Computed values

HfNbCrN3 (#156), neutral Hf vacancy (V_{Hf}), relative to the pure elements, supercell of 24 atoms
functional: PET-OMat-S (machine-learned potential)
formation energy: 2.41 eV

NaSbTe2 (#166), neutral interstitial Cu atom (Cu_{i}), relative to the pure elements, supercell of 28 atoms
functional: GGA-PBEsol
formation energy: 1.14 eV